{"compound": "Lu2SeS", "space_group": "P4/mmm", "method": "WC", "remark": "doubtful: it includes the strain energy of another functional's geometry", "energy of mixing from LuS and LuSe in the Fm-3m structure [meV/atom]": 29.05}